- the reaction MoO(N(CH3)2)* → Mo(N(CH3)2)* + O* on Mo(110): rev-vdW-DF2 (remark: this method missed its lab check; no saddle, as the path falls straight to the products) energy of the proposed path's top above the adsorbed reactant 0.40 eV
- attack of HF(aq) that breaks the Si–N bond of Si(OH)₃-NH₂ (a cluster representing silicon nitride), microsolvated by 3 extra waters, 1 mol/L etchant, associative route: PBE0-D3(BJ)/SMD//B3LYP-D4 (remark: this method missed its lab check) Gibbs energy of the reactant complex relative to the separated reactants (25 °C) -5.4 kJ/mol, Gibbs energy of the first transition state relative to the separated reactants (Si-F forms, 25 °C) 10.2 kJ/mol, Gibbs energy of the intermediate relative to the separated reactants (adduct, 25 °C) -43.1 kJ/mol, Gibbs energy of the second transition state relative to the separated reactants (Si-N breaks, 25 °C) -21.8 kJ/mol, Gibbs energy of the product complex relative to the separated reactants (25 °C) -52.4 kJ/mol
- gas-phase dissociative ionization e⁻ + SiHEt → SiH⁺ + C2H5 + 2 e⁻: PBE0-D3(BJ)//ωB97X-D3(BJ) (remark: not checked against measurements) thermochemical threshold energy at 0 K 10.96 eV
- amorphous In-Ga-Zn oxide (In:Ga:Zn = 3:1:2), O atom (bonded to 1 In and 3 Zn; 2.60 Å from the defect) at an O vacancy (charge +2; the missing O was bonded to 2 In and 2 Zn; nearest metals Zn at 1.9 Å, In at 2.2 Å, In at 2.3 Å, Zn at 2.5 Å and In at 3.6 Å): HSE06 on r2SCAN geometries (remark: such values missed their lab check; a learned potential made the glass) quadrupole coupling C_Q of ¹⁷O -1.94 MHz
- [Sc(H₂O)₇]^3+ + C₃H₂O₄^2- = [Sc(C₃H₂O₄)(H₂O)₄]^+ + 3 H₂O (aqueous), ligand, in any protonation state: malonate: PBE0-D3(BJ)/SMD//B3LYP-D4 with 12 explicit outer waters (remark: the same calculation in ωB97M-V/SMD missed its lab check; the method's mean absolute error on like measurements is 2.2 log units) log10 of the binding constant at 25 °C 16.2
- abstraction WF₅(g) + H(g) → WF₄(g) + HF(g): PW6B95-D3(BJ)//ωB97X-D3(BJ) (remark: the same calculation in ωB97M-V missed its lab check on transition metals' reaction enthalpies; strong spin-orbit coupling is left out) reaction enthalpy at 298 K -107.0 kJ/mol
- rhodium aluminide in Pm3̄m, 0.2 atomic percent excess rhodium: r2SCAN + transition-state theory with r2SCAN vibrations (remark: this method missed its lab check on diffusion in compounds; a lower path may exist) Arrhenius activation energy at 300 °C of the net-transport (not tracer) diffusivity of whole formula units 3.13 eV, log10 of the net-transport (not tracer) diffusivity of whole formula units in cm²/s at 100 °C -44.8, log10 of the net-transport (not tracer) diffusivity of whole formula units in cm²/s at 300 °C -30.0, log10 of the net-transport (not tracer) diffusivity of whole formula units in cm²/s at 400 °C -25.9, prefactor of the net-transport (not tracer) diffusivity of whole formula units 0.003 cm²/s, activation volume of the net-transport (not tracer) diffusivity of whole formula units -0.36 atomic volumes
- PF₂O* dissociation to PFO* + F* at the (111) surface of iridium: harmonic transition-state theory on r2SCAN+rVV10//rev-vdW-DF2 (remark: the same calculation in rev-vdW-DF2 missed its lab check on barriers) log10 of the forward rate constant in s⁻¹ (200 °C) -2.6, log10 of the forward rate constant in s⁻¹ (300 °C) 0.1, log10 of the forward rate constant in s⁻¹ (400 °C) 2.0, log10 of the backward rate constant in s⁻¹ (300 °C, per site at unit coverages) 5.9
- gas-phase reaction V(OEt)4 + H2O → V(OH)(OEt)3 + EtOH: PBE0-D3(BJ) (remark: not checked against measurements; the saddle lies below the separated products; the barrier from the reactants' complex may be much higher) activation enthalpy at 298 K (one step, from separated reactants) 13.5 kJ/mol, activation entropy at 298 K and 1 bar (one step, from separated reactants) -175 J/(mol K)
- surface reaction MoOBr₄(ads) → MoBr₄(ads) + O(ads) on the Mo/N-terminated (001) plane of β-Mo₂N: harmonic transition-state theory on r2SCAN+rVV10//rev-vdW-DF2 (remark: the same calculation in rev-vdW-DF2 missed its lab check on barriers; the path may rise further; a much lower path may exist; only an estimate, as no saddle converged; further bonds break past the saddle) log10 of the forward rate constant in s⁻¹ (200 °C) -3.5, log10 of the forward rate constant in s⁻¹ (300 °C) -0.7, log10 of the forward rate constant in s⁻¹ (400 °C) 1.3, log10 of the reaction probability per collision from the gas (300 °C) 0.0
- zinc oxide, relaxation time approximation (RTA), T = 300 K: HSE06 (partly with r2SCAN force constants) + Boltzmann transport (3- and 4-phonon and isotope scattering) phonon mean free path (below which 10% of the heat is carried) 17 nm, phonon mean free path (below which 50% of the heat is carried) 170 nm, phonon mean free path (below which 90% of the heat is carried) 2400 nm
- organosilicate glass (SiCOH) with one methyl group to each Si (modelled as Si22C22O33H66), one HCl molecule, at one cell's lowest site, centred 2.51 Å from the nearest atom of the undisturbed glass, closest contact H to O 1.82 Å: r2SCAN on r2SCAN+rVV10 geometries (remark: not checked against measurements; the glass is a bond-switching model) solution energy (from the free gas, negative if bound) -0.21 eV
- gas-phase reaction Si(NiPr2)(OMe)3 → SiH(OMe)3 + iPrN=CMe2: CCSD(T)//PBE0-D3(BJ) (remark: not checked against measurements) reaction enthalpy at 298 K 139.1 kJ/mol
- NiAl in Pm-3m: PBEsol on rescaled r2SCAN geometries (remark: not checked against measurements) bulk ballistic conductance per area at 300 K (along [100]) 0.995 ×10¹⁵ S/m²
- bare Ru(0001), reaction Ru(acac)2(CO)2 → Ru(acac)2(CO)* + CO* (Ru(acac)2(CO)2 = bis(acetylacetonato)dicarbonylruthenium) at a full inhibitor layer of (dimethylamino)trimethylsilane (bound by SiMe3(NMe2) → SiC5H14N* + ½ H2; 1.9 per nm²), 1.57 nm² cell, gas at 10 Pa: transition-state theory on optB88-vdW//r2SCAN+rVV10 (remark: not checked against measurements; a lower path may exist; from a constrained structure, not a true saddle; the inhibitors move aside, over an unknown barrier; the top may be a constrained point on the way into the layer; with estimated vibrations) Arrhenius activation energy of the reaction from the adsorbed state (250 °C) 0.94 eV, log10 of the rate constant of the reaction from the adsorbed state in s⁻¹ (250 °C) 4.7, log10 of the reverse rate constant in s⁻¹ (250 °C) 1.7, log10 of the forward rate per site in s⁻¹, ignoring the reverse reaction (250 °C) -0.3
- the aqueous cleavage of the Ge-Si bond of Ge(OH)2F-SiH3 (a cluster model of SiGe) by water, 3 further explicit waters, in pure water, associative path: ωB97M-V/SMD//B3LYP-D4 (remark: this method missed its lab check) electronic energy of the reactant complex relative to the separated reactants -31.9 kJ/mol, electronic energy of the first transition state relative to the separated reactants (Ge-O forms and 2 H transfers) 14.3 kJ/mol, electronic energy of the first intermediate relative to the separated reactants (adduct) -5.1 kJ/mol, electronic energy of the second transition state relative to the separated reactants (Ge-Si breaks) 137.6 kJ/mol, electronic energy of the second intermediate relative to the separated reactants (with the bond broken and a new group on the center) 132.3 kJ/mol, electronic energy of the third transition state relative to the separated reactants (2 H transfers) 141.1 kJ/mol
- WO₂F₂_ads → WO₂F_ads + F_ads on silicon-terminated tetragonal WSi₂(112): RPBE//rev-vdW-DF2 (remark: the barrier may be too low, as DFT didn't follow the whole path) activation barrier from the adsorbed reactant 0.46 eV, energy of the transition state relative to the gas-phase reactant -1.34 eV
- amorphous InGaZnO4, Ga atom (bonded to 4 O; 3.77 Å from the defect) at an O vacancy holding one H (charge -1; as H on metal; the missing O was bonded to 1 In, 1 Ga and 2 Zn; nearest metals Zn at 1.9 Å, Zn at 2.1 Å, In at 2.7 Å, Ga at 2.7 Å and Zn at 3.1 Å): LAK on r2SCAN geometries (remark: such values missed their lab check; a learned potential made the glass; metals trap two of the electrons, and in HSE06 such forms are almost never as stable as charge +1) quadrupole coupling C_Q of ⁷¹Ga 27.5 MHz
- gas-phase reaction Si(CH3)3(OC(CF3)(CHC(CF3)(O))) → Si(CH2)(CH3)(OC(CF3)(CHC(CF3)(O))) + CH4: PBE0-D3(BJ) magnitude of the transition state's imaginary frequency 1365 cm-1, C-H distance in the transition state (breaking bond) 1.549 Å, Si-C distance in the transition state (breaking bond) 2.248 Å, C-H distance in the transition state (forming bond) 1.353 Å
- a free-standing (011) film of 8 cation layers cut from antipolar orthorhombic (Pbca) HfO2, indexed on a 10.0 × 5.2 × 5.0 Å cell, bare: LDA on r2SCAN+rVV10 geometries (remark: not checked against measurements) surface energy (mean of both faces) 2.07 J/m2, energy relative to the bulk monoclinic (P21/c) phase 612.9 meV per cation, energy of the crystal that it was cut from relative to the bulk monoclinic (P21/c) phase 28.9 meV per cation, magnitude of the difference between its faces' vacuum levels 0.00 eV
- columnar-ordered B-substituted wurtzite AlN (B on 25% of cation sites, filled columns parallel to the c axis), Al₃₆B₁₂N₄₈ periodic cell, no epitaxial constraint, relaxed lattice: hybrid DFT (HSE06) (remark: this method missed its lab check) computed band gap (counting any defect levels) 5.86 eV
- Cl⁺ fragment ion production via e⁻ + GeClI → GeI + Cl⁺ + 2e⁻ in the gas phase: PBE0-D3(BJ)//ωB97X-D3(BJ) (remark: not checked against measurements) thermochemical threshold energy at 0 K 16.92 eV
- gaseous Co(tmeda)⁺, triplet, cation of: (tetramethylethylenediamine)cobalt: ωB97X-D3(BJ) Hirshfeld charge on the Co atom 0.33 e, Hirshfeld charge on the tetramethylethylenediamine ligand 0.67 e, Hirshfeld spin population on the Co atom 1.93, Hirshfeld spin population on the tetramethylethylenediamine ligand 0.07
- amorphous In-Ga mixed oxide with a molar In-to-Ga ratio of 1:5, O atom (bonded to 3 Ga at 1.82 to 2.04 Å), defect-free, melt-quenched sample 1: LAK on r2SCAN geometries (remark: such values missed their lab check; a learned potential made the glass) quadrupole coupling C_Q of ¹⁷O 5.43 MHz
- interstitial O₂ molecule in a-InGaO with In:Ga = 1:2, at a void-edge site hosting molecular O₂ (S = 1) at q = 0, neither O coordinated to a metal: hybrid DFT (HSE06) (remark: a learned potential made the glass; not checked against measurements, and a related check on crystals missed; one site in one model) transition level below conduction band (0/-2) 0.95 eV, transition level below conduction band (0/-1) 1.12 eV, transition level below conduction band (-1/-2) 0.78 eV
- pristine p(2×2)-reconstructed Si(100) with buckled dimers, F atom (in C4F6, which has no bond to the surface; bonded to C; F-C 1.30 Å; one of 2 alike) of reacted octafluorocyclobutane (split into C4F6 (with no bond to the surface) and 2 × F (on Si)), surface coverage 0.85 nm⁻²: r2SCAN ΔSCF on r2SCAN+rVV10 geometries (remark: its lab check passed, but had no case like this; other products may be lower; less sure, as electrons probably drifted into a level that the hole pulls down) core-level F 1s binding energy (from the vacuum level of the adsorbate-free surface, calibrated to one measured line) 693.94 eV
- cleavage of adsorbed SiF₂N(CH₃)₂ into adsorbed SiFN(CH₃)₂ and one F adatom on the Si-terminated (021) face of TiSi₂ in the C49 structure (lattice constants ordered a < c < b): rev-vdW-DF2 Si-F distance in the transition state (breaking bond) 2.20 Å, magnitude of the transition state's imaginary frequency (rigid slab) 184 cm-1, net Bader charge on the adsorbate in the transition state -0.99 e, zero-point correction to the forward barrier -0.04 eV
- transition state of the gas-phase protolysis Ru(EtCp)2 + HI → Ru(EtCp)I + EtCpH, singlet path; EtCpH: 1-ethylcyclopentadiene: ωB97X-D3(BJ) magnitude of the imaginary frequency 301 cm-1, total Hirshfeld charge on the first reactant's atoms 0.55 e
- a-InGaZnO (In:Ga:Zn = 3:1:1), O atom (bonded to 4 In; 3.77 Å from the defect) at an O vacancy (charge 0; the missing O was bonded to 3 In; nearest metals In at 1.7 Å, In at 2.0 Å, In at 2.6 Å, Zn at 3.3 Å and In at 3.6 Å): DFT (r2SCAN) (remark: not checked against measurements; a learned potential made the glass; with the core hole its sign may differ) initial-state O 1s binding-energy shift (relative to its element's mean in the defect-free film) 0.35 eV, initial-state O 1s binding-energy shift (relative to the same atom without the defect) -0.14 eV
- gaseous CHFClBr⁺, doublet, cation of: bromochlorofluoromethane: ωB97X-D3(BJ) Hirshfeld charge on the C atom 0.14 e, Hirshfeld charge on the H atom 0.12 e, Hirshfeld charge on the F atom 0.01 e, Hirshfeld charge on the Cl atom 0.27 e, Hirshfeld charge on the Br atom 0.45 e, Hirshfeld spin population on the C atom 0.01
- c-boron nitride, gallium dopant on a boron site, charge q = 0, n_def = 1×10²⁰ cm⁻³: PBEsol (partly with r2SCAN force constants) + T-matrix and Boltzmann transport (remark: the same calculation in r2SCAN missed its lab check) lattice thermal conductivity at 300 K (with only the defect's mass change) 368 W/(m K), lattice thermal conductivity at 300 K (with only the defect's force-constant change) 587 W/(m K)
- second transition state in the aqueous cleavage of the Si-O bond of Si(OSiH3)2(CH3)-OSiH3 (a cluster model of a low-k organosilicate) by HF2⁻ with NH4⁺, 3 further explicit waters, etchant at 1 mol/L, its parts already together, associative path; at this point: Si-O breaks and H transfer: ωB97M-V/SMD//B3LYP-D4 Si-O Wiberg bond order (bond to the leaving group) 0.26, intrinsic atomic orbital charge on the central Si 1.82 e, intrinsic atomic orbital charge on the leaving O -0.89 e